Calculated properties

MoReS4 in P-6m2, #187 by DFT-PBEsol (remark: doubtful: it includes the strain energy of another functional's geometry) → energy of formation -0.66 eV per atom
GeOSe in P2_13, #198 by DFT-PBEsol → volume 14.6 Å³ per atom
InBi in P4/nmm, #129, ε_[001] = -2.4%, uniaxial by r2SCAN+D3(BJ) (remark: doubtful) → density of states within about 0.2 eV of the Fermi level 0.282 states/eV per atom
TaRePb2Si2 in C2/m, #12 by DFT-PBEsol → mean distance from the Re site to its 6 nearest neighbours 2.898 Å